[DFT-PBEsol] FeCo3Pd (P-1, #2), ordered, space group P-1, 75% unlike pairs: calculated band gap = 0.0 eV
[BEEF-vdW] Ir3GaB (R-3m, #166) (remark: doubtful: it includes the strain energy of another functional's geometry): formation energy = -0.2 eV per atom
[rVV10] U2NBiSe2 (P-4m2, #115): net magnetic moment = 0.9 μB per atom
[DFT-HSE06] TaCo2Al5 (I4/mmm, #139) (remark: without LO-TO splitting): highest zone-center phonon frequency = 401 cm⁻¹
[DFT-r2SCAN] Ti5ZnGa2 (I4/mmm, #139): volume = 16 Å³ per atom
[DFT (LDA)] MgC2 (P42/mnm, #136), (001)-plane biaxial strain: +1.6%: volume = 12 Å³ per atom
[MACE-MPA-0 (machine-learned potential)] Ga2O6BrCl (R3m, #160) (remark: doubtful: it relaxed to a cell whose proportions differ from the given one's by over 8%): formation energy = -0.3 eV per atom
[DFT-PBEsol] TaCo2Al (Fm-3m, #225), (110)-plane biaxial strain: -2%: volume = 12 Å³ per atom